DFT results

r²SCAN run on orthorhombic WCoIr2 (Amm2) finished: sizes of spin moments (with spin-orbit coupling, Co) = 1.59 μB
r²SCAN+rVV10 run on MgHgCd2Se4 (I-42m) finished: bulk modulus = 53 GPa
HSE run on rhombohedral RbLiBe2Br6 (R-3) finished: calculated least direct gap = 6.05 eV, calculated band gap with spin-orbit coupling = 5.94 eV
r²SCAN run on monoclinic RhIr2Pt2 (C2/m) finished: nearest neighbours (Ir–Ir) = 2.70 Å, nearest neighbours (Rh–Ir) = 2.71 Å, nearest neighbours (Ir–Pt) = 2.72 Å
r²SCAN run on HoZn3 (Pnma) finished: nearest neighbours (Zn–Zn) = 2.54 Å, nearest neighbours (Ho–Zn) = 2.95 Å
r²SCAN+rVV10 run on monoclinic NiSb2Se4 (C2/m) finished: hole mass (along b) = 0.58 m_e, hole mass (at 11° from [101]) = 1.8 m_e, hole mass (at 2° from [10−1]) = 9.4 m_e
r²SCAN+rVV10 run on Li3DyHo2Te6 (C2/m) finished: electron mass (along a) = 0.36 m_e, electron mass (along b) = 0.36 m_e, electron mass (normal to the ab plane) = 0.49 m_e
r²SCAN run on orthorhombic Bi2TiO5 (Pnma) finished: electrons per atom (filled shells, O 2p) = 5.0, band centre from the valence band top (filled shells, O 2p) = -2.62 eV
r²SCAN run on Er-123 (Ba2ErCu3O7) finished: bulk modulus = 127 GPa
r²SCAN run on tetragonal ZrNb2N (P4/nmm) finished: reflectance (450 nm) = 52 %, reflectance (550 nm) = 58 %, reflectance (633 nm) = 63 %, reflectance (650 nm) = 64 %
r²SCAN run on CaYGa3 (Cmcm) finished: nearest neighbours (Ga–Ga) = 2.42 Å, nearest neighbours (Y–Ga) = 3.03 Å, nearest neighbours (Ca–Ga) = 3.25 Å
r²SCAN run on Fe3PtN (Pm-3m) finished: formation energy = -0.2 eV/atom